First-principles data

Nb-Rh compound NbRh [No. 51], (011) surface orientation, in-plane transport direction orthogonal to [01-1], no grain boundaries, purely diffuse surface scattering by PBEsol + a Boltzmann size-effect model (remark: not checked against measurements; its bulk resistivity comes from a calculation that missed its lab check; the lattice has imaginary phonons at 295 K in one or more functionals) => 295 K resistivity of a 5 nm-thick film 60.2 μΩ-cm, 295 K resistivity of a 10 nm-thick film 54.4 μΩ-cm, 295 K resistivity of a 20 nm-thick film 51.6 μΩ-cm